Calculations on CsFe3F10 (Pma2) with PBE+U yield a maximum local spin moment of 4.430 Bohr magnetons.
Calculations on tetragonal Co$_2$Ni$_7$Cu$_{19}$ (P4mm) with DFT-PBE yield a maximum local spin moment of 1.690 Bohr magnetons.
Calculations on cubic Co$_{21}$B$_6$Sb$_2$ (Fm-3m) with DFT-PBE yield a maximum local spin moment of 1.740 Bohr magnetons.
With DFT-r2SCAN, we obtain for orthorhombic Hg$_2$CoF$_6$ (Pnnm) a maximum local spin moment of 2.780 Bohr magnetons.
Calculations on Hf2TiVO8 (Cm) (-2% biaxial strain in the (100) plane) with DFT-r2SCAN yield a maximum local spin moment of 0.746 Bohr magnetons, a strain energy per atom of 9.011 meV atom⁻¹ and a mean biaxial stress (tension positive) of -5.583 GPa.
With vdW-DF2, we obtain for a sheet of CdNi2Cl6 (on the lattice of MnNi2Cl6) a maximum local spin moment of 1.477 Bohr magnetons.
With PBE+U, we obtain for monoclinic Ba$_2$CrV$_2$O$_9$ (P2$_1$) a maximum local spin moment of 1.080 Bohr magnetons.
Calculations on tetragonal Mg$_2$Ir$_5$NiB$_2$ (P4/mbm) with DFT-PBE yield a maximum local spin moment of 0.350 Bohr magnetons.